Computed values

crystal & case & functional & remark & result \\
\hline
a-HfO$_{2}$ slab with 6.7 surface OH per nm² & reaction [C7H5O2]* + HfCl4 → Cl* + [C7H5O2]HfCl3* at a full inhibitor layer of benzoic acid (bound by PhCOOH + OH* → C7H5O2* + H2O; 5.0 per nm²), 1.19 nm² slab cell, gas phase at 10 Pa & transition-state theory on HSE06-D3(BJ)//r2SCAN+rVV10 & not checked against measurements; from a constrained structure, not a true saddle; one patch of a glass that a learned potential made; with estimated vibrations & Arrhenius parameter E$_{a}$ for the rate constant from the adsorbed state at 250 °C 3.54 eV; log10 k$_{fwd}$ (k$_{fwd}$ in s⁻¹, adsorbed reactant) at 250 °C -22.7; base-10 logarithm of the reactive sticking coefficient, 250 °C -35.1 \\
clean TiN(100) & reaction [C2H5O]* + Mo(cht)(CO)3 → [C2H5O]Mo(cht)(CO)2* + CO (Mo(cht)(CO)3 = tricarbonyl(cycloheptatriene)molybdenum) at a full inhibitor layer of ethanol (bound by EtOH → C2H5O* + ½ H2; 6.7 per nm²), less one molecule per cell,, 1.78 nm² slab cell, gas phase at 10 Pa & transition-state theory on rev-vdW-DF2//r2SCAN+rVV10 & not checked against measurements; a spectator ligand has slipped on or left its metal; its electronic state is in doubt; no saddle was found; the products lie above the transition state; with estimated vibrations & log10 of the site-normalised net rate (s⁻¹) at 150 °C, parallel reactions not considered -23.5; log10 of the site-normalised net rate (s⁻¹) at 250 °C, parallel reactions not considered -19.0; log10 of the site-normalised net rate (s⁻¹) at 350 °C, parallel reactions not considered -15.9 \\